DFT results

compound	space group	theory	electronic density of states near the Fermi level (within about 0.4 eV) [states/eV per atom]
ZrMo3S4Se2Te2	P1	r²SCAN+D3(BJ)	0.557